According to r²SCAN, a (010)-oriented surface of ErPt (Cmcm) has a vacuum work function of 3.14 eV.

According to RPBE, the (11-20) surface of W2MoC3 (P-62m) has a ΔE_N (RPBE) of -0.77 eV.

At the PBEsol level, NaCaAlH₆ (F4̄3m) shows a density ρ of 1.81 g/cm^3.

At the RPBE level, a (0001)-oriented surface of YCu₂P₂ (P3̄m1) shows a ΔE_H (RPBE) of -0.02 eV, a CH₃ adsorption energy using the revised PBE functional of Hammer, Hansen and Nørskov of 0.73 eV and a ΔE_H* − ΔE_CH₃* from RPBE of -0.75 eV.